Computed values

WIr2Ga [P4/mmm], (110) surface plane, 6.0 Å thick film by r²SCAN -> density of states within about 0.2 eV of the Fermi level 0.746 states/eV per atom